According to HSE06, beta-OPPrZn [R-3m, #166] has a formation energy from the elements of -1.92 eV per atom.
At the r2SCAN level, Mg2HgTe3 [Cc] shows a formation energy from the elements of -0.76 eV per atom.